crystal & space group & case & functional & remark & ¹⁴N A-tensor eigenvalue of smallest magnitude [MHz] & ¹⁴N principal hyperfine coupling constant (middle by magnitude) [MHz] & A(¹⁴N) principal value (largest in magnitude) [MHz] & core contribution to A$_{iso}$(¹⁴N) [MHz] \\
\hline
β-silicon nitride & P6$_3$/m & complex formed by an interstitial hydrogen atom and an aluminum-for-silicon substitution ($\mathrm{H_{i}}$–$\mathrm{Al_{Si}}$), charge -1, spin 1/2, about Cs symmetry, nucleus: N with 3 Si at 1.73 to 1.75 Å, 2.46 Å from the atom with the most spin & DFT-HSE06 & this charge is never the stable one & 2.00 & 2.02 & 9.63 & -2.31 \\